1. Ir₄ZrHf₃Ca₂ (C222): r²SCAN density of states within about 0.4 eV of the Fermi energy 0.600 states/eV per atom, Γ-point frequency of the computational cell's topmost phonon branch 236.0 cm^-1, CaHf₂Ir₂–CaZr₂Ir₂ mixing energy (I4/mmm endmembers as reference) 0.830 meV per atom